Compound; Symmetry; System; Functional; Result
CaSiSe3; Pm-3m, No. 221; -; HSE06 hybrid DFT; min. optical phonon freq. at Γ (imag. as negative) -129.2 1/cm
CsCr5Se8; C2/m, No. 12; at 2 GPa; HSE06 hybrid DFT; total magnetic moment per atom 1.07 μB/atom